DFT results

r2SCAN with HSE06 band edges run on Bi–ZnSe(001) interface (remark: this method failed a lab check: a barrier's change between two contacts on one III–V crystal; this method failed a lab check: a barrier's change between two nitrides or other such compounds on Si or Ge) finished: E_c − E_F at the interface = 1.30 eV, E_F − E_v at the interface = 0.99 eV [measured: Bi on ZnSe: Schottky barrier for electrons 1.14 eV (300 K, n-type; average where reported values spread)]
r2SCAN+rVV10 with HSE06 band edges run on film of orthorhombic BaAg₂(011) on perovskite GdGaO₃(001) (remark: this method failed a lab check: a barrier's change between two metals on one substrate; 4f levels left out) finished: E_c − E_F at the interface = 2.14 eV, E_F − E_v at the interface = 3.69 eV
r2SCAN with hybrid band edges run on a-Zr₀.₉La₀.₁O₁.₆₇N₀.₁₉ in contact with GaN (remark: a learned potential made the glass; this method failed a lab check: barrier for electrons) finished: CBO (barrier for electrons) = 1.246 eV
r2SCAN+rVV10 with HSE06 band edges run on film of hexagonal Tc(101̄0) on M-LiTa₃O₈(010) (remark: this method failed a lab check: a barrier's change between two metals on one substrate) finished: E_c − E_F at the interface = 1.24 eV, E_F − E_v at the interface = 3.67 eV